Computed values

CdPb3Zn2O6 [Cmm2] (on the lattice of CdSn3Zn2O6) was studied in evGW@r2SCAN, where its calculated min. direct gap equals 2.009 eV.
C6H4ClNO [P21] (+2% biaxial strain in the (100) plane) was studied in mTASK, where its calculated min. direct gap equals 1.510 eV.